DFT results

[PET-OMat-S (machine-learned potential)] Ti5NbC3N3 (Cm, monoclinic), -1.6% [100] uniaxial strain: strain energy = 3.096 meV/atom, uniaxial stress (tension positive) = -6.099 GPa
[DFT (r2SCAN)] Ge3Si5C4 (Pm), +2.4% biaxial strain in the (100) plane, other dimensions held (remark: doubtful): strain energy = 12.94 meV/atom
[DFT (PBEsol)] MgZnO2 (P3m1, trigonal), (0001)-plane biaxial strain: +1.5%: strain energy = 2.989 meV/atom, avg. in-plane stress (+ = tension) = 2.687 GPa
[PET-OMAD-S (machine-learned potential)] Ni3PtSi4 (Pm), -1.2% uniaxial strain along [001]: strain energy = 0.776 meV/atom, uniaxial stress (tension positive) = -1.655 GPa
[MEAM (force field)] MnCo7 (P4/mmm, tetragonal), (001)-plane biaxial strain: +3%: strain energy = 7.111 meV/atom, avg. in-plane stress (+ = tension) = 3.707 GPa
[DFT (PBE)] KNaGeAs2 (Ima2, orthorhombic), (001)-plane biaxial strain: -1.5%: strain energy = 1.998 meV/atom, avg. in-plane stress (+ = tension) = -0.705 GPa
[SevenNet-0 (machine-learned potential)] CuSn4AuBi4 (C2, monoclinic), under biaxial strain of +2.4% in the (001) plane, other dimensions fixed: strain energy = 8.009 meV/atom, avg. in-plane stress (+ = tension) = 1.770 GPa
[CHGNet 0.3.0 (machine-learned potential)] HfTiSi2 (Pmc2_1, orthorhombic), (001)-plane biaxial strain: +1.5%: strain energy = 2.745 meV/atom, avg. in-plane stress (+ = tension) = 1.729 GPa
[revPBE] SnSi3 (P3m1, trigonal), (0001)-plane biaxial strain: -0.8%: strain energy = 1.517 meV/atom, avg. in-plane stress (+ = tension) = -1.243 GPa
[SevenNet-l3i5 (machine-learned potential)] MnFe2PdNi2 (Cm, monoclinic), (001)-plane biaxial strain: -1.2%: strain energy = 2.345 meV/atom, avg. in-plane stress (+ = tension) = -2.526 GPa
[MACE-MPA-0 (machine-learned potential)] MgZn2O3 (R3, rhombohedral), (0001)-plane biaxial strain: +2.4%: strain energy = 8.518 meV/atom, avg. in-plane stress (+ = tension) = 4.402 GPa
[PET-MAD-S 1.6+D3(BJ) (machine-learned potential)] LiCuBr2 (P-4m2, tetragonal), (001)-plane biaxial strain: -0.75%: strain energy = 0.134 meV/atom, avg. in-plane stress (+ = tension) = -0.134 GPa
[MACE-MPA-0 (machine-learned potential)] CSi3 (P3m1, trigonal), (0001)-plane biaxial strain: +1.2%: strain energy = 0.927 meV/atom, avg. in-plane stress (+ = tension) = 0.882 GPa
[PET-MAD-S 1.6 (machine-learned potential)] Hf3ZrO8 (Pmm2), -1.6% biaxial strain in the (100) plane: strain energy = 5.696 meV/atom, avg. in-plane stress (+ = tension) = -5.324 GPa
[RPBE] SnSeS, sheet, +1.5% biaxial strain in its plane: strain energy = 4.136 meV/atom, mean in-plane 2D stress (positive = tensile) = 1.051 N/m
[PET-OMat-S (machine-learned potential)] Rh2O3 (R-3c), +1% biaxial strain in the (0001) plane: strain energy = 1.998 meV/atom, avg. in-plane stress (+ = tension) = 2.937 GPa
[DFT (PBE)] K2TaNbO6 (P4/mmm, tetragonal), (001)-plane biaxial strain: +2%: strain energy = 13.45 meV/atom, avg. in-plane stress (+ = tension) = 7.889 GPa
[GFN1-xTB (tight binding)] Al2PAs (Pmn2_1, orthorhombic), (001)-plane biaxial strain: +1.6%: strain energy = 4.881 meV/atom, avg. in-plane stress (+ = tension) = 2.218 GPa
[MACE-MPA-0 (machine-learned potential)] Sc2TiBiO6 (R3, rhombohedral), (11-20)-plane biaxial strain: +1.6%: strain energy = 3.657 meV/atom, avg. in-plane stress (+ = tension) = 2.846 GPa
[PET-OMat-S (machine-learned potential)] GdRu4Ga8 (I4/mmm, tetragonal), (001)-plane biaxial strain: +3%: strain energy = 15.62 meV/atom, avg. in-plane stress (+ = tension) = 4.683 GPa
[MACE-MPA-0+D3(BJ) (machine-learned potential)] CuAgAl2Se4 (I-4), +2% biaxial strain in the (001) plane: strain energy = 2.769 meV/atom, avg. in-plane stress (+ = tension) = 0.949 GPa
[DFT (PBE)] TaNbP2 (Imm2), +1% uniaxial strain along [100]: strain energy = 1.047 meV/atom, uniaxial stress (tension positive) = 2.224 GPa
[DFT (PBEsol)] tetragonal HfO2, (001)-plane biaxial strain: +0.8%: strain energy = 2.423 meV/atom, avg. in-plane stress (+ = tension) = 4.811 GPa
[MACE-MPA-0 (machine-learned potential)] WTiO4 (Cmmm), -0.5% uniaxial strain along [001] (remark: doubtful: it relaxed to a cell whose proportions differ from the given one's by over 8%): strain energy = 0.190 meV/atom, uniaxial stress (tension positive) = -1.054 GPa
[DFT (LDA)] Cu2ZnSnSe4 (I-42m), +1.6% biaxial strain in the (001) plane: strain energy = 2.511 meV/atom, avg. in-plane stress (+ = tension) = 1.161 GPa
[PET-OMAD-S (machine-learned potential)] hexagonal close-packed Mg, (11-20)-plane biaxial strain: -2.4%: strain energy = 5.776 meV/atom, avg. in-plane stress (+ = tension) = -1.708 GPa
[PET-OMAD-S (machine-learned potential)] gamma-TiCu (P4/nmm, tetragonal), -3% [001] uniaxial strain: strain energy = 5.778 meV/atom, uniaxial stress (tension positive) = -4.642 GPa
[GFN1-xTB (tight binding)] SiC7 (P-43m, cubic), under biaxial strain of +2.4% in the (001) plane, other dimensions fixed: strain energy = 22.16 meV/atom, avg. in-plane stress (+ = tension) = 20.26 GPa
[SevenNet-0 (machine-learned potential)] Mg4SnSiO8 (F-43m, cubic), (001)-plane biaxial strain: -2.4%: strain energy = 8.983 meV/atom, avg. in-plane stress (+ = tension) = -5.820 GPa
[DFT (PBEsol)] SiSe2 (P3_121, trigonal), under biaxial strain of +1% in the (0001) plane, other dimensions fixed: strain energy = 0.610 meV/atom, avg. in-plane stress (+ = tension) = 0.598 GPa
[rigid-ion Morse (force field)] rutile TiO2 (P42/mnm), -0.75% biaxial strain in the (100) plane: strain energy = 1.545 meV/atom, avg. in-plane stress (+ = tension) = -3.175 GPa
[SevenNet-0 (machine-learned potential)] Ta5TiC6 (C2/m, monoclinic), under biaxial strain of +2.4% in the (001) plane, other dimensions fixed: strain energy = 25.81 meV/atom, avg. in-plane stress (+ = tension) = 14.83 GPa